Q: What does r2SCAN and r2SCAN+rVV10 give for rubidium neodymium telluride (RbNdTe2) (R-3m)?
A: The highest polar longitudinal frequency is 161 cm-1.

Q: What does r²SCAN give for GaTaO4 (gallium tantalate) (Cmmm) (at 600 K)?
A: The cubic forces at classical thermal displacements percent of harmonic is 19, the four phonon percent of heat carrying phonons scattering is 15 and the tunnelling percent of conductivity is 9.